Task: estimate the DFT (PBEsol) result for SnAlMg2 (I4/mmm).
Answer: E_f -0.1 eV atom⁻¹